LaAg₂Al₂ intermetallic [Cmme] by PBEsol -> density of states within about 0.4 eV of the Fermi level 0.607 states/eV per atom
ordered Mg₀.₅Cd₀.₂₅Hg₀.₂₅Te [P3m1] by HISS -> mean electron mass 0.13 m_e
Y₅S₇ (yttrium sulfide) [C2/m] by rev-vdW-DF2 -> density of states within about 0.4 eV of the Fermi level 0.174 states/eV per atom
Y2Sc2CSn2 [I4/mmm], (001) surface, 15.5 Å film by mTASK -> electron affinity 2.2 eV
CeSb (cerium antimonide) [Fm-3m], (001)-oriented surface, 15.7 Å film by r2SCAN -> surface energy 0.6 J/m2
RbCl₂F [P4/mmm], (110)-oriented surface, 16.8 Å film by r²SCAN+rVV10 -> electron affinity 3.7 eV
Ta₂VMoC₂ (tantalum vanadium molybdenum carbide) [P3m1] by r2SCAN -> lattice constant a 3.051 Å, lattice constant c 9.483 Å
GaAl3BAs5 [R3m], (11-20) surface, 7.8 Å film by HSE06 -> electron affinity 4.0 eV
Zr₆CoSn₂ intermetallic [P-62m], substitutional sodium on the zirconium site (13-fold site), 1 in 18 by r²SCAN+SOC -> density of states within about 0.4 eV of the Fermi level 0.914 states/eV per atom
ScAuSi (scandium gold silicide) [P-6m2], (11-20)-oriented surface, 6.3 Å film by HSE06 -> computed band gap 0.0 eV
SrTiO₃ (strontium titanium oxide) [R-3], (10-11)-oriented surface, 8.9 Å film by HSE06 -> mean distance to the nearest neighbour 1.953 Å, distance between the film's outermost nuclei 8.529 Å, shortest distance between two atoms 1.743 Å
ordered In₂S₁.₅Se₁.₅ [Pm] by PBEsol+D3 -> hole mass (harmonic mean over directions) 0.613 m_e
La2ZnO2 [I4/mmm], neutral Zn vacancy, 25-atom cell, from the pure elements by SOGGA11 (remark: doubtful: it includes the strain energy of another functional's geometry) -> defect formation energy -0.9 eV
Ta₂Rh intermetallic [I4/mcm], (101)-oriented surface, 11.9 Å film by v2-sregTM -> density of states within about 0.2 eV of the Fermi level 0.954 states/eV per atom
TlRuOCl₄, substitutional tellurium on the chlorine site in a sheet, 1 in 16 by PET-OMAD-S (machine-learned potential) -> substitution energy 1.2 eV
TiPd₂Zn₃ intermetallic [P4mm], substitutional lithium on the zinc site (next to 5 Pd, 1 Ti and 8 Zn), 1 in 12 by HSE06 -> density of states within about 0.4 eV of the Fermi level 0.338 states/eV per atom, spin polarisation near the Fermi level 9.08 %, largest spin moment on one atom 0.803 μB
Zr₂CoS₄ (zirconium cobalt sulfide) [Cm], (010)-oriented surface, 5.4 Å film by r2SCAN (remark: doubtful: the gap is so narrow that the bands may be crossed or inverted) -> computed band gap 0.1 eV
fcc Ni, substitutional scandium, 1 in 27 by OFR2 (remark: doubtful) -> net spin moment of the cell 14.35 μB
Ba₈La intermetallic [I4/mmm], (100)-oriented surface, 12.6 Å film by WC -> density of states within about 0.2 eV of the Fermi level 1.309 states/eV per atom
YCo4Sn6 [I-42m], (001) surface, 9.3 Å film by r2SCAN -> work function 4.7 eV
ordered FeIr₂Ga₀.₅Al₀.₅ [P4/mmm], substitutional silver on the iridium site, 1 in 16 by LDA -> density of states within about 0.4 eV of the Fermi level 0.839 states/eV per atom, spin polarisation near the Fermi level -56.60 %, net spin moment of the cell 31.26 μB, largest spin moment on one atom 2.937 μB
WVO4 [P-421m], (100) surface, 9.4 Å film by HSE06 (remark: doubtful) -> electron affinity 4.9 eV
YRh2Zn4 [P42/mnm], (100) surface, 3.7 Å film by r2SCAN (remark: doubtful) -> work function 4.1 eV
Pd₇SnP₂ (palladium tin phosphide) [Fmmm], (110)-oriented surface, 7.9 Å film by AM05 -> density of states within about 0.2 eV of the Fermi level 0.414 states/eV per atom